Computed values

At the r²SCAN level, an O vacancy holding one H (charge +1) in amorphous indium gallium zinc oxide with an atomic ratio of In:Ga:Zn = 5:1:3 (remark: not checked against measurements; a learned potential made the glass; with the core hole its sign may differ; some sites aren't minima in HSE06; some sites include a lasting rearrangement of the glass) shows a scatter (1σ) of the initial-state O 1s binding-energy shift among 18 sites, each averaged over the O within 4 Å of the defect, relative to the same atoms without it of 0.08 eV.
According to transition-state theory with Eckart tunneling on r2SCAN-D4//ωB97X-D3(BJ), the gas-phase insertion Ti(N(CH3)2)2Cl2 + SiF2 → Ti(N(CH3)2)2(SiClF2)Cl (remark: the same calculation in ωB97M-V missed its lab check on rates; a lower saddle may exist; overstated, as the saddle lies below the reactants; may be far slower at low pressure) has a log10 rate constant (cm3 molecule-1 s-1, 100 °C, high-P limit) of -11.0, a log10 rate constant (cm3 molecule-1 s-1, 200 °C, high-P limit) of -11.9, a log10 rate constant (cm3 molecule-1 s-1, 300 °C, high-P limit) of -12.5 and a log10 rate constant (cm3 molecule-1 s-1, 400 °C, high-P limit) of -12.8.
At the optB86b-vdW on r2SCAN geometries level, an yttrium substitutional in osmium (Os) in P6$_{3}$/mmc, hexagonal (remark: not checked against measurements) shows a dissolution energy of Y, referenced to bulk Y of 1.83 eV.
According to r2SCAN+rVV10, tetragonal (P42/nmc) Hf0.5Zr0.5O2 with Mg on 6.25% of the cation sites and Ta on 12.5% of the cation sites (stress-free, one quasi-random Hf13Zr13Ta4Mg2O64 cell) (remark: the tetragonal cell is distorted, and is tetragonal only on average) has an average dynamical charge of Ta, Born (transverse) of 6.25 e, an average dynamical charge of Hf, Born (transverse) of 5.26 e, an average dynamical charge of Zr, Born (transverse) of 5.37 e, an average dynamical charge of Mg, Born (transverse) of 2.33 e and an average dynamical charge of O, Born (transverse) of -2.62 e.
According to HSE06 on r2SCAN geometries, brittle cleavage parallel to the (100) crystallographic plane of silicon dioxide (SiO$_{2}$) in P4$_{2}$/mnm, tetragonal (rutile-type structure, cut between atomic planes 0.47 Å apart, with O outermost on both sides) (remark: not checked against measurements) has a relaxed W$_{sep}$ (1×1 cell, total for the two surfaces) of 2.38 J/m2.
According to DD-PBE0 on HSE06 geometries, a vanadium-for-silicon substitution neighboring an arsenic-for-silicon substitution in 4H-silicon carbide in P6$_{3}$mc, hexagonal (4H polytype, charge +1, spin 1/2, on the hexagonal site of Si and the quasi-cubic site of Si, about Cs symmetry, nucleus: Si with 4 C at 1.87 to 1.90 Å, 3.04 Å from the atom with the most spin) has a Voronoi atomic spin population ρ of 0.012 electrons.
According to r²SCAN, the recoil ejection of F from the surface of initially bare amorphous HfO2, then modified (added HF: 0.8 per nm²) (kick along the outward normal to the F atom, which has 1 F-Hf bond to the surface and lies 0.21 Å below the highest atom, 1.19 nm² cell at 0 K) (remark: a learned potential made the glass; on a coarse k-mesh that may miss the band edges) has a calculated band-gap energy of the slab before the impulse is applied of 4.41 eV.
At the r2SCAN+rVV10 level, a parallel bilayer of CdI2-type ZnBr2 sliding from AbC AbC to AbC BcA stacking (sites lettered from the bottom, anions in capitals) shows a fixed lattice constant (a = a$_{monolayer}$) of 3.724 Å.